DFT results

| Formula | Space group | observed | Functional | Result |
|---|---|---|---|---|
| BaMo₂O₁₂P₂ | P2₁/c, monoclinic | - | r2SCAN meta-GGA | theoretical band gap 3.28 eV |
| Fe3Si | Fm-3m | resistivity 130 μΩ cm (BiF3 type (D03)) | DFT (PBEsol) | phonon-limited resistivity at 300 K 26.0 μΩ cm |